A Ga atom (bonded to 4 O; 3.74 Å from the defect) at interstitial H (charge -1; as a hydroxyl; nearest metals In at 2.6 Å, Ga at 2.6 Å, In at 2.6 Å, Ga at 2.9 Å and Ga at 3.3 Å) in a-InGaZnO (In:Ga:Zn = 1:2:1) was studied in r²SCAN (remark: such values missed their lab check; a learned potential made the glass; metals trap two of the electrons, and in HSE06 such forms are almost never as stable as charge +1; includes a lasting rearrangement of the glass), where its nuclear quadrupole coupling constant C_Q of ⁷¹Ga equals 18.6 MHz and its asymmetry parameter η of the electric field gradient tensor equals 0.48. Within r²SCAN, a Ga atom (bonded to 4 O; 2.01 Å from the defect) at an O vacancy (charge +2; the missing O was bonded to 3 Ga; nearest metals Ga at 2.0 Å, Ga at 2.2 Å, Ga at 2.4 Å, Zn at 3.1 Å and Ga at 3.1 Å) in amorphous Ga-Zn oxide (Ga:Zn = 2:1) (remark: such values missed their lab check; a learned potential made the glass; the sign means little, as η is near 1) is found to have a nuclear quadrupole coupling constant C_Q of ⁷¹Ga of -12.7 MHz and an asymmetry parameter η of the electric field gradient tensor of 0.95. A Ga atom (bonded to 5 O; 3.59 Å from the defect) at an O vacancy holding one H (charge +1; as H on metal; the missing O was bonded to 1 In, 2 Ga and 1 Zn; nearest metals Zn at 2.0 Å, Ga at 2.2 Å, In at 2.3 Å, Zn at 3.3 Å and Ga at 3.4 Å) in amorphous InGaZnO4 (a-InGaZnO4) was studied in r²SCAN (remark: such values missed their lab check; a learned potential made the glass; includes a lasting rearrangement of the glass), where its nuclear quadrupole coupling constant C_Q of ⁷¹Ga equals 15.2 MHz and its asymmetry parameter η of the electric field gradient tensor equals 0.25. A Ga atom (bonded to 4 O; 3.91 Å from the defect) at interstitial H (charge -1; as a hydroxyl; nearest metals Zn at 2.3 Å, Ga at 2.4 Å, Ga at 2.4 Å, In at 2.8 Å and In at 2.9 Å) in amorphous In-Ga-Zn oxide (In:Ga:Zn = 2:2:1) was studied in HSE06 on r²SCAN geometries (remark: such values missed their lab check; a learned potential made the glass; it may ionize in a larger cell; metals trap two of the electrons, and in HSE06 such forms are almost never as stable as charge +1; the sign means little, as η is near 1), where its nuclear quadrupole coupling constant C_Q of ⁷¹Ga equals -8.2 MHz. Within r²SCAN, a Ga atom (bonded to 4 O; 3.11 Å from the defect) at interstitial H (charge +1; as a hydroxyl; nearest metals In at 2.7 Å, In at 2.8 Å, In at 2.9 Å, In at 2.9 Å and In at 3.0 Å) in a-InGaZnO (In:Ga:Zn = 2:3:1) (remark: such values missed their lab check; a learned potential made the glass; the sign means little, as η is near 1) is found to have a nuclear quadrupole coupling constant C_Q of ⁷¹Ga of -10.8 MHz and an asymmetry parameter η of the electric field gradient tensor of 0.98. Within LAK on r²SCAN geometries, a Ga atom (bonded to 4 O; 3.88 Å from the defect) at interstitial H (charge +1; as a hydroxyl; nearest metals In at 2.5 Å, In at 2.7 Å, Ga at 3.0 Å, In at 3.2 Å and In at 3.3 Å) in a-InGaZnO (In:Ga:Zn = 1:4:1) (remark: such values missed their lab check; a learned potential made the glass) is found to have a nuclear quadrupole coupling constant C_Q of ⁷¹Ga of -18.1 MHz. Within r²SCAN, a Ga atom (bonded to 6 O at 1.91 to 2.10 Å) in amorphous Ga2O3 (defect-free, quenched sample 1) (remark: such values missed their lab check; a learned potential made the glass) is found to have a nuclear quadrupole coupling constant C_Q of ⁷¹Ga of 7.4 MHz and an asymmetry parameter η of the electric field gradient tensor of 0.38. Within HSE06 on r²SCAN geometries, a Ga atom (bonded to 4 O; 3.52 Å from the defect) at interstitial H (charge -1; as H on metal; nearest metals Ga at 1.5 Å, Zn at 2.2 Å, Zn at 2.3 Å, Zn at 2.9 Å and Zn at 3.4 Å) in amorphous Ga-Zn mixed oxide with a molar Ga-to-Zn ratio of 1:2 (remark: such values missed their lab check; a learned potential made the glass; usually not the lowest form at this charge) is found to have a nuclear quadrupole coupling constant C_Q of ⁷¹Ga of -15.6 MHz. A Ga atom (with a share of the trapped electrons; neighbours O at 1.90, 1.95 and 2.02 Å; nearest metal Ga at 2.48 Å; 2.84 Å from the defect) at interstitial H (charge -1; as a hydroxyl; nearest metals Ga at 2.5 Å, Ga at 2.6 Å, Ga at 2.6 Å, Ga at 2.7 Å and Ga at 2.8 Å) in amorphous Ga-Zn oxide (Ga:Zn = 5:1) was studied in LAK on r²SCAN geometries (remark: such values missed their lab check; a learned potential made the glass; metals trap two of the electrons, and in HSE06 such forms are almost never as stable as charge +1), where its nuclear quadrupole coupling constant C_Q of ⁷¹Ga equals -36.8 MHz and its asymmetry parameter η of the electric field gradient tensor equals 0.54. A Ga atom (with a share of the trapped electrons; neighbours O at 1.92, 1.93 and 1.99 Å; nearest metal In at 2.96 Å; 1.58 Å from the defect) at an O vacancy (charge 0; the missing O was bonded to 2 In and 1 Ga; nearest metals Ga at 1.6 Å, In at 1.9 Å, In at 2.6 Å, In at 3.5 Å and In at 3.7 Å) in amorphous In-Ga-Zn oxide (In:Ga:Zn = 3:1:1) was studied in r²SCAN (remark: such values missed their lab check; a learned potential made the glass; it may ionize in a larger cell), where its nuclear quadrupole coupling constant C_Q of ⁷¹Ga equals 13.6 MHz and its asymmetry parameter η of the electric field gradient tensor equals 0.63. Within LAK on r²SCAN geometries, a Ga atom (bonded to 4 O; 3.97 Å from the defect) at an O vacancy holding one H (charge -1; as H on metal; the missing O was bonded to 4 Zn; nearest metals Zn at 1.8 Å, Zn at 1.8 Å, Zn at 2.2 Å, Zn at 2.7 Å and Zn at 3.3 Å) in amorphous Ga-Zn mixed oxide with a molar Ga-to-Zn ratio of 1:5 (remark: such values missed their lab check; a learned potential made the glass; metals trap two of the electrons, and in HSE06 such forms are almost never as stable as charge +1) is found to have a nuclear quadrupole coupling constant C_Q of ⁷¹Ga of -16.9 MHz. Within r²SCAN, a Ga atom (bonded to 4 O; 3.74 Å from the defect) at an O vacancy holding one H (charge -1; as H on metal; the missing O was bonded to 3 In and 1 Ga; nearest metals Ga at 1.3 Å, In at 1.7 Å, In at 2.6 Å, In at 2.6 Å and In at 3.7 Å) in amorphous In-Ga mixed oxide with a molar In-to-Ga ratio of 3:1 (remark: such values missed their lab check; a learned potential made the glass; metals trap two of the electrons, and in HSE06 such forms are almost never as stable as charge +1) is found to have a nuclear quadrupole coupling constant C_Q of ⁷¹Ga of 21.4 MHz and an asymmetry parameter η of the electric field gradient tensor of 0.75.